First-principles data

Within optB88-vdW//rev-vdW-DF2, cyclo[C(C(C)(CH₃))CHCHC(CH₂)CHCH]_ad + O_ad → cyclo[C(C(C)(CH₃))CHCC(CH₂)CHCH]_ad + OH_ad on the (0001) surface of Ru (remark: the same calculation in rev-vdW-DF2 missed its lab check) is found to have an E_TS − E_IS, with the reactants adsorbed separately as the initial state of 1.90 eV.